DFT results

formula; space group; case; theory; remark; result
Ca2RuRhO6; C2/m, #12; -; hybrid DFT (HSE06); -; "DOS near EF (about ±0.2 eV) 0.138 states/eV per atom; near-EF spin polarization -99.99 %; maximum spin magnetic moment on a single atom 1.303 Bohr magnetons"
Sr2Mg6Zn3 (10-10) surface; P-62m, #189; 22.1 Å thin film; r²SCAN+D3(BJ)-ATM; doubtful; DOS near EF (about ±0.2 eV) 0.571 states/eV per atom
Y2RhSi2; -; thin film exposing the (100) face, thickness t ≈ 13 Å (ordered-cell indices), Sc substitution at the outermost Y sites; AM05; -; DOS near EF (about ±0.2 eV) 0.681 states/eV per atom
HfNiSi2; P4/nmm, #129; -; DFT (LDA); -; DOS near EF (about ±0.2 eV) 0.584 states/eV per atom
BiTeSe4; P-1, #2; -; HSEsol; -; DOS near EF (about ±0.2 eV) 0.462 states/eV per atom
HfZrMoZn (110) surface; P4mm, #99; 11.9 Å thin film; r²SCAN+SOC; -; DOS near EF (about ±0.2 eV) 0.961 states/eV per atom
Sc3TeSe; P21/m; (010) surface, 7.8 Å film; TASK; -; DOS near EF (about ±0.2 eV) 0.752 states/eV per atom
Be4B; P4/nmm; (100) surface, 6.7 Å film; hybrid DFT (HSE06); -; DOS near EF (about ±0.2 eV) 0.145 states/eV per atom
LaYAgCu (110) surface; P4mm, #99; 7.5 Å thin film; DFT (r2SCAN); -; DOS near EF (about ±0.2 eV) 0.852 states/eV per atom
Zr3NbBi; C2/m; -; DFT (r2SCAN); -; DOS near EF (about ±0.2 eV) 0.791 states/eV per atom
RuCo2GeSi2 (110) surface; P4mm, #99; 6.1 Å thin film; DFT (r2SCAN); -; "DOS near EF (about ±0.2 eV) 0.501 states/eV per atom; near-EF spin polarization -6.95 %; maximum spin magnetic moment on a single atom 0.954 Bohr magnetons"
BaScAu (100) surface; P4/nmm, #129; 12.0 Å thin film; BEEF-vdW; -; DOS near EF (about ±0.2 eV) 1.547 states/eV per atom
Ti5Zn2Al (100) surface; I4/mmm, #139; 4.0 Å thin film; r²SCAN+D3(BJ); -; DOS near EF (about ±0.2 eV) 1.107 states/eV per atom
ordered Ba0.5Sr0.5Ge; Pmc21, #26; -; v2-sregTM; -; DOS near EF (about ±0.2 eV) 0.343 states/eV per atom
Ni2AuIn; I-4m2, #119; -; hybrid DFT (HSE06); -; "DOS near EF (about ±0.2 eV) 0.343 states/eV per atom; Fermi-surface average of vF 8.196 10⁵ m/s"
NbNi2Al (110) surface; P4/mmm, #123; 17.6 Å thin film; DFT-PBEsol; -; DOS near EF (about ±0.2 eV) 0.666 states/eV per atom